{"compound": "Ir(CH2CHCHCH2)(ad) + O(ad) → Ir(ad) + CH2CHCH(CH2)O(ad) on Ir(100)", "method": "optB88-vdW//rev-vdW-DF2", "remark": "the same calculation in rev-vdW-DF2 missed its lab check; the saddle is only one stage's, and another may be higher; DFT didn't follow the whole path", "barrier height from the separately adsorbed reactants [eV]": 1.74}
{"compound": "elementary step RuCl2(CO)3* + Al* ⟶ RuCl(CO)3* + AlCl* on Al-precovered Ru(0001) at 13.2 Al per nm²", "system": "cell cross-section 1.59 nm^2", "method": "optB88-vdW//rev-vdW-DF2", "remark": "the same calculation in rev-vdW-DF2 missed its lab check on clean surfaces' barriers; an adsorbed state may be short-lived; it may split as it lands; the surface itself rearranges; the search may have missed a lower arrangement of the layer; only an estimate, as no saddle converged", "barrier height from the separately adsorbed reactants [eV]": 0.25}
{"compound": "reaction ZrF4* + H* → ZrF3* + HF* on Si-terminated ZrSi2(021) (axes c < a < b)", "method": "r2SCAN+rVV10//rev-vdW-DF2", "remark": "the same calculation in rev-vdW-DF2 missed its lab check; the path's real top is probably higher; only an estimate, as no saddle converged", "barrier height from the separately adsorbed reactants [eV]": 2.13}
{"compound": "Ni(tmeda)Cl2* + AlH(CH3)2* → Ni(tmeda)Cl* + AlH(CH3)2Cl* on Al-terminated Ni2Al3(10-11)", "system": "tmeda: tetramethylethylenediamine", "method": "rev-vdW-DF2", "remark": "this method missed its lab check; a lower path, on which other bonds change too, may exist; a much lower path may exist", "barrier height from the separately adsorbed reactants [eV]": 1.23}
{"compound": "elementary step HCOOH* + F* ⟶ HCOO* + HF* on F-precovered Rh(111) at 9.9 F per nm²", "system": "cell cross-section 1.01 nm^2", "method": "optB88-vdW//rev-vdW-DF2", "remark": "the same calculation in rev-vdW-DF2 missed its lab check on clean surfaces' barriers; only an estimate, as no saddle converged", "barrier height from the separately adsorbed reactants [eV]": 0.57}
{"compound": "reaction Ta(N(CH3)2)4(NH)* + H* → Ta(N(CH3)2)3(NH)* + HN(CH3)2* on N-terminated ε-TaN(10-11)", "method": "rev-vdW-DF2", "remark": "this method missed its lab check", "barrier height from the separately adsorbed reactants [eV]": 2.22}
{"compound": "MoNF5(a) + H(a) → MoNF4(a) + HF(a) step on a β-Mo2N(001) slab with both Mo and N in the terminating layer", "method": "r2SCAN+rVV10//rev-vdW-DF2", "remark": "the same calculation in rev-vdW-DF2 missed its lab check; may include the slab's own magnetism; the program warned about an electronic state; the path's real top is probably higher; only an estimate, as no saddle converged", "barrier height from the separately adsorbed reactants [eV]": 1.44}
{"compound": "elementary step ZrCl4(ads) + AlCl2(ads) → AlCl3(ads) + ZrCl3(ads) on Al-terminated D0_23 ZrAl3(110)", "method": "r2SCAN+rVV10//rev-vdW-DF2", "remark": "the same calculation in rev-vdW-DF2 missed its lab check; close to its periodic image, so may depend on the cell's size", "barrier height from the separately adsorbed reactants [eV]": 0.58}
{"compound": "the reaction HfBr4* + SiH3* → HfBr3* + SiH3Br* on Si-terminated HfSi(210) (axes b < c < a)", "method": "rev-vdW-DF2", "remark": "this method missed its lab check; close to its periodic image, so may depend on the cell's size; a lower minimum lies just before the saddle", "barrier height from the separately adsorbed reactants [eV]": 1.40}
{"compound": "reaction MoH2(EtCp)2* + H* → MoH(EtCp)2* + H2* on Mo(110) precovered with 9.1 H per nm²", "system": "cell cross-section 1.75 nm^2", "method": "optB88-vdW//rev-vdW-DF2", "remark": "the same calculation in rev-vdW-DF2 missed its lab check on clean surfaces' barriers; an adsorbate's ring lies on the surface, and has nearly left its metal; the barrier may be too high, as the path starts above the reactants' lowest state", "barrier height from the separately adsorbed reactants [eV]": 2.33}
{"compound": "the reaction RuCl* + H* → Ru* + HCl* on Al/Ru-terminated RuAl(110)", "method": "r2SCAN+rVV10//rev-vdW-DF2", "remark": "the same calculation in rev-vdW-DF2 missed its lab check; the path's real top is probably higher; probably too high; only an estimate, as no saddle converged; the slab's lower magnetic state isn't used", "barrier height from the separately adsorbed reactants [eV]": 2.51}
{"compound": "Ti(CH3)Cl3(a) + H(a) → Ti(CH3)Cl2(a) + HCl(a) on Al3Ti(110) (Al-terminated)", "method": "r2SCAN+rVV10//rev-vdW-DF2", "remark": "the same calculation in rev-vdW-DF2 missed its lab check; may include the slab's own magnetism; DFT didn't follow the whole path", "barrier height from the separately adsorbed reactants [eV]": 1.90}
{"compound": "surface reaction between Zn(C2H5)2Cl* and WO2Cl* giving WO2(C2H5)Cl* and Zn(C2H5)Cl* on tungsten (110)", "method": "r2SCAN+rVV10//rev-vdW-DF2", "remark": "the same calculation in rev-vdW-DF2 missed its lab check; a bond is so stretched that an adsorbate may be little more than its pieces; the barrier may be far too high, as the path may not begin at the reactant's lowest pose; the path may not begin at the reactant's pose; only an estimate, as no saddle converged; a reactant or product has no intact minimum", "barrier height from the separately adsorbed reactants [eV]": 0.34}
{"compound": "reaction Mo((CH3)3CN)2(N(CH3)2)2* + H* → Mo((CH3)3CN)2(N(CH3)2)* + HN(CH3)2* on Si-terminated hexagonal MoSi2(10-11)", "method": "r2SCAN+rVV10//rev-vdW-DF2", "remark": "the same calculation in rev-vdW-DF2 missed its lab check; a much lower path may exist; only an estimate, as no saddle converged", "barrier height from the separately adsorbed reactants [eV]": 1.72}
{"compound": "reaction H2* + Cl* → HCl* + H* on Al/Cu-terminated η2-CuAl(001) (axes b < c < a)", "method": "rev-vdW-DF2", "remark": "this method missed its lab check", "barrier height from the separately adsorbed reactants [eV]": 1.79}
{"compound": "Langmuir–Hinshelwood step H2* + Br* → HBr* + H* on Si-terminated Mo5Si3(110)", "method": "optB88-vdW//rev-vdW-DF2", "remark": "the same calculation in rev-vdW-DF2 missed its lab check; DFT didn't follow the whole path", "barrier height from the separately adsorbed reactants [eV]": 1.55}